DFT results

hydroxylated (-111) surface of monoclinic ZrO2 with 4.5 bridging OH groups per nm², Cl atom (bonded to Zr of the surface; accepting 2 H bonds from O) of reacted SOCl2 (split into OS (on O and Zr), HCl (with H from the slab, on Zr) and Cl (on Zr)), adsorbate coverage of 0.75 per nm² | HSE06 ΔSCF on r2SCAN+rVV10 geometries (remark: not checked against measurements; other products may be lower) | ΔBE(Cl 2p3/2) vs. Cl bonded to S in SOCl2(g) -4.28 eV
pristine monoclinic HfO2(001), Cl atom (bonded to Ta; Cl-Ta 2.31 Å) of intact adsorbed TaCl5, adsorbate coverage of 0.95 per nm² | PBEsol ΔSCF on r2SCAN+rVV10 geometries (remark: not checked against measurements; the surface is metastable, as it has a lower form; at best metastable, as a reacted form is lower) | core-level Cl 2p3/2 binding-energy shift relative to Cl bonded to Ta in gaseous TaCl5, a mean over 5 such atoms -1.47 eV